Simulation summary

formula & space group & theory & theoretical band-gap energy [eV] \\
\hline
SrScAs & I4/mmm & BEEF-vdW & 0.0 \\
monoclinic As2Cu2LiNaRb2 & Pm & DFT (LDA) & 0.6 \\